Simulation summary

Compound & System & Functional & Remark & Segregation energy from a substitutional site in bulk CuAl2 (negative if bound) [eV] \\
\hline
Ta substituting for Cu at the (101)[010] symmetric tilt grain boundary in θ-CuAl2 & substituting for Cu 1.3 Å from the boundary plane, one solute atom per 0.92 nm² & r2SCAN & not checked against measurements; a lower structure of the clean boundary exists; the solute relaxes over 1 Å off that site & -0.72 \\